Simulation summary

When SiH₃OH* → SiH₃* + OH* on Mo(321) is calculated with harmonic transition-state theory on RPBE//rev-vdW-DF2 (remark: it probably has a faster way to split), the log10 of the forward rate constant in s⁻¹ (200 °C) is 7.5, the log10 of the forward rate constant in s⁻¹ (300 °C) is 8.4, the log10 of the forward rate constant in s⁻¹ (400 °C) is 9.1, the log10 of the backward rate constant in s⁻¹ (300 °C, per site at unit coverages) is -2.6 and the log10 of the reaction probability per collision from the gas (300 °C) is 0.0.

We ran PBEsol on HSE06 geometries on the Ti_Si–V_N center in β-Si₃N₄ [No. 176] (charge -2, spin 1/2, on the N site with 3 Si at a mean 1.74 Å, about Cs symmetry, nucleus: Si with 3 N at 1.78 to 1.81 Å, 2.57 Å from the atom with the most spin, mean of 2 alike) and found that its net spin on the atom (in its Voronoi cell) is 0.042 electrons.